When an orthorhombic Ta2Si(1 0 0) slab (Pnma) (10.1 Å film) is calculated with MS-PBEl (remark: doubtful: it includes the strain energy of another functional's geometry), the surface energy per unit area is 3.28 J m⁻². We ran DFT-r2SCAN on the neutral Hg vacancy (V(Hg)) in orthorhombic Na2HgBr4 (Cmmm) (28-atom cell) and found that its average outward displacement of the defect's nearest neighbors is 0.233 angstrom and its maximum host-atom displacement is 0.545 angstrom. When a low-cristobalite BeF2(0 0 1) slab (9.9 Å film) is calculated with SevenNet-l3i5+D3(BJ) (machine-learned potential), the surface energy per unit area is 0.84 J m⁻². When a neutral Pt-on-Si antisite (site 3 of 3) in Y2Ir3PtSi4 (P-4m2) (30-atom cell) is calculated with DFT-r2SCAN, the D(E) averaged from about 0.4 eV below to about 0.4 eV above EF is 0.465 states/eV per atom. When VW2Ge3Si3 (I4mm) is calculated with DFT-PBEsol, the D(E) averaged from about 0.2 eV below to about 0.2 eV above EF is 0.301 states/eV per atom, the isotropic shear modulus μ (Hill approximation) is 159.2 GPa, the Young's modulus (Voigt–Reuss–Hill average) is 375.5 GPa, the elastic constant C11 is 335.2 GPa, the elastic constant C12 is 144.8 GPa and the elastic constant C13 is 92.05 GPa. We ran DFT-r2SCAN on a tetragonal BeZnSn2As4(1 0 0) slab (I-42m) (5.8 Å film) and found that its avg. NN distance rNN is 2.403 angstrom, its geometric slab thickness excluding atomic radii is 4.573 angstrom and its shortest interatomic contact is 2.256 angstrom. We ran DFT-PBEsol on tetragonal TiMnAl2 (P4/mmm) and found that its polycrystalline longitudinal sound velocity is 7.232 km/s, its isotropic aggregate VS is 4.229 km/s and its Debye temperature from elastic constants is 576.3 K. When a tetragonal MgTe(1 0 0) slab (P42/mnm) (7.8 Å film) is calculated with PET-OMat-S+D3(BJ) (machine-learned potential), the surface energy per unit area is 0.16 J m⁻². When rhombohedral NiAgCu3 (R3m) is calculated with DFT-PBEsol, the D(E) averaged from about 0.2 eV below to about 0.2 eV above EF is 0.504 states/eV per atom, the spin polarization ratio near the Fermi energy is -11.03 %, the isotropic shear modulus μ (Hill approximation) is 57.52 GPa, the Young's modulus (Voigt–Reuss–Hill average) is 154.5 GPa, the elastic constant C11 is 267.1 GPa and the elastic constant C12 is 127.6 GPa. When a tetragonal MgCo2B2(1 0 0) slab (I4/mmm) (6.9 Å film) is calculated with DFT-r2SCAN, the work function is 4.46 eV. When a neutral Ca vacancy in Ca2Cu4GaSi3 (P-4m2) (30-atom cell) is calculated with mBEEF, the D(E) averaged from about 0.4 eV below to about 0.4 eV above EF is 0.408 states/eV per atom. We ran SevenNet-0 (machine-learned potential) on monoclinic Ga3Al2NP4 (Cm) and found that its bulk modulus B0 is 77 GPa. We ran DFT-HSE06 on orthorhombic SrCO3 (Ama2) and found that its theoretical widest DOS gap near the Fermi level EF is 6.293 eV and its theoretical E_LUMO − E_HOMO is 6.293 eV. When P substituting for B in CrB-type NbB (Cmcm) (1 in 14) is calculated with DFT-HSE06, the substitutional energy is 0.77 eV. When a tetragonal Ti4AgZn(1 1 0) slab (P4/mmm) (4.2 Å film) is calculated with r²SCAN+SOC (remark: doubtful: it includes the strain energy of another functional's geometry), the surface energy per unit area is 1.92 J m⁻². We ran DFT-HSE06 on Si substituting for vanadium (Si(V)) in trigonal Sr3MgV2O9 (P-3m1) (1 in 6) (remark: doubtful: it includes the strain energy of another functional's geometry) and found that its substitutional energy is 1.71 eV.